Crystal  Symmetry  System  Theory  Remark  Result
SnZnRh  F-43m, #216  -  SCAN+rVV10  -  formation energy per atom -0.32 eV per atom
Ca3Al3Si2NbO14  P321  -  DFT-PBEsol  -  formation energy per atom -3.06 eV per atom
InAl4N3As2  I-4m2  -  DFT-PBEsol  without LO-TO splitting  highest Γ-point phonon frequency 602 1/cm
W₃TaHf₄Si₄  I-42m, #121  -2.25% (001) biaxial strain, out-of-plane dimension fixed  DFT-PBEsol  -  softest optical mode frequency at q = 0 (negative if unstable) -34.11 1/cm
NiRhCaSi₂  I-4m2, #119  -  DFT-r2SCAN  -  unit-cell edge length a 3.986 angstrom; unit-cell edge length c 9.972 angstrom; crystallographic density Dx 5.405 g/cm³; nearest-neighbor distance averaged over all atoms 2.495 angstrom
YGe3  Cmcm  -  DFT-HSE06  -  average volume per atom 20.5 Å³ per atom
SnV₂  I4/mmm, #139  +2% (100) biaxial strain, out-of-plane dimension fixed  GAM  without LO-TO splitting  highest Γ-point phonon frequency 291 1/cm
ScLuAs₂O₈  I-4m2, #119  [001], [100] shear strain component = +1.5%  DFT-r2SCAN  doubtful: two programs disagree under PBEsol  min. As–1NN distance 1.679 angstrom; distance from As to its farthest first-shell neighbor 1.691 angstrom
PtIrScAl  F-43m, #216  with the lattice vectors of MgScIrPt  DFT-r2SCAN  -  DOS near EF (about ±0.2 eV) 0.572 states/eV per atom; average Fermi velocity 5.364 10⁵ m/s; directionally averaged bare plasma frequency 5.823 eV; directionally averaged resistivity–mean free path product 9.515 10⁻¹⁶ Ω m²
SnTaNbO6  Cm  -  DFT-PBEsol  without LO-TO splitting  highest Γ-point phonon frequency 806 1/cm
Sc₂SiGe  Amm2, #38  [010], [001] shear strain component = +2.25%  DFT-r2SCAN  without LO-TO splitting  highest Γ-point phonon frequency 333 1/cm
NbLaSr₂O₆  R-3, #148  -  r2SCAN+D3(BJ)  -  average volume per atom 15.1 Å³ per atom